First-principles data

SmPtAl (Pnma), (210) surface | r2SCAN | E_surf: 1.28 J m⁻²
(010) ordered CdTe0.75Se0.25 surface (Pmm2, no. 25) | r²SCAN+rVV10 | E_surf: 0.38 J m⁻²
CaMg2N2 (P-3m1), (0001) surface | r2SCAN | E_surf: 0.95 J m⁻²
(0001) NTe2Zr2 surface (P-3m1, no. 164) | r2SCAN | E_surf: 0.05 J m⁻²
(01-12) La2O4 surface (P3121, no. 152) | r2SCAN | E_surf: 0.89 J m⁻²
(100) CaNaO4Sb surface (P4122, no. 91) | r2SCAN | E_surf: 1.04 J m⁻²
ErScNi (Pm), (100) surface, no spin | r2SCAN | E_surf: 1.35 J m⁻²
(211) AuHgMn surface (I4mm, no. 107) | r2SCAN | E_surf: 0.89 J m⁻²
(112) AgHg7Mg8Te16 surface (P-4, no. 81) | r2SCAN | E_surf: 0.27 J m⁻²
(110) Fe2Ru8Si3Sn2Ti5 surface (C2/m, no. 12), spin polarisation off | r²SCAN+rVV10 | E_surf: 3.01 J m⁻²
(10-11) A-type neodymia surface | r2SCAN | E_surf: 1.22 J m⁻²
(11-20) Co3SiTi2 surface (P63/mmc, no. 194) | r2SCAN | E_surf: 2.65 J m⁻²